Computed values

Q: What does DFT-HSE06 give for Mg on B's site in h-BN (P63/mmc) (at the measured lattice, charge +1, spin 1, about C3v symmetry, nucleus: B with 3 N at 1.44 to 1.45 Å, 3.82 Å from the atom with the most spin, mean of 3 alike) (remark: in a test radical the isotropic part was over 25% off the all-electron value)?
A: The isotropic hyperfine parameter a for ¹¹B is -0.84 MHz and the ¹¹B anisotropic hyperfine constant b (A∥ = a + 2b) is 0.25 MHz.

Q: What does DFT-HSE06 give for B on C's site next to N on C's site in 3C-SiC (F-43m) (3C polytype, charge +1, spin 1/2, about Cs symmetry, nucleus: B with 4 Si at 1.91 to 1.98 Å, part of the defect and with the most spin) (remark: in a test radical the isotropic part was over 25% off the all-electron value)?
A: The isotropic hyperfine parameter a for ¹¹B is 7.27 MHz and the ¹¹B anisotropic hyperfine constant b (A∥ = a + 2b) is 23.1 MHz.